First-principles data

1. CoAuSn8 [C222], uniaxially strained by -3% along [100]: GGA-PBEsol lattice parameter along the a axis 6.215 Å, b 11.44 Å, c 6.433 Å, theoretical density 8.750 g/cm^3, ⟨d_NN⟩ 2.677 Å, shortest Sn–neighbor distance in the first coordination shell 2.636 Å
2. HfZrTa2O8 [P-4m2]: GGA-PBE lattice parameter along the a axis 3.592 Å, c 10.27 Å, theoretical density 9.523 g/cm^3, ⟨d_NN⟩ 2.065 Å
3. NbTi2Si6 [C222]: GGA-PBE lattice parameter along the a axis 4.764 Å, b 8.223 Å, c 6.599 Å, theoretical density 4.588 g/cm^3, ⟨d_NN⟩ 2.573 Å, shortest Si–neighbor distance in the first coordination shell 2.545 Å
4. SnSSe [P-3m1]: PBE+D3(BJ) lattice parameter along the a axis 3.749 Å, c 11.79 Å, theoretical density 5.319 g/cm^3, ⟨d_NN⟩ 2.653 Å; vs observed: a = 3.716 Å (CdI2 type (C6))
5. Mn2NiZnAl4 [Pmmm]: GGA-PBE lattice parameter along the a axis 2.808 Å, b 5.613 Å, c 6.777 Å, theoretical density 5.315 g/cm^3, ⟨d_NN⟩ 2.588 Å
6. Ti2N2O [Cmc21], uniaxially strained by -3% along [001]: GGA-PBE lattice parameter along the a axis 10.16 Å, b 6.117 Å, c 5.299 Å, theoretical density 2.817 g/cm^3, ⟨d_NN⟩ 1.856 Å, shortest N–neighbor distance in the first coordination shell 1.901 Å
7. In2PAs [Cm]: GGA-PBE lattice parameter along the a axis 14.24 Å, b 4.295 Å, c 7.440 Å, theoretical density 4.974 g/cm^3, ⟨d_NN⟩ 2.607 Å, lattice parameter β (conventional cell) 100.1 degrees
8. cubic BaTiO3 [Pm-3m]: GGA-PBEsol lattice parameter along the a axis 3.982 Å, theoretical density 6.133 g/cm^3, ⟨d_NN⟩ 2.156 Å; vs observed: a = 4 Å (cubic perovskite, high-temperature paraelectric phase), density = 6 g/cm³ (cubic perovskite, approximate)